* BN in F-43m, B on N's site, charge +3, spin 1/2, about C1 symmetry, nucleus: B with 4 N at 1.54 to 1.55 Å, 3.53 Å from the atom with the most spin: r2SCAN on HSE06 geometries (remark: this charge is never the stable one) quadrupole coupling eQVzz/h of ¹¹B 0.64 MHz, net spin on the atom (in its Voronoi cell) 0.030 electrons